First-principles data

monoclinic AsSe (C2/c, monoclinic), under 4.5 GPa pressure by r²SCAN (remark: doubtful: it includes the strain energy of another functional's geometry) → enthalpy relative to the Cmc21 structure -162.5 meV/atom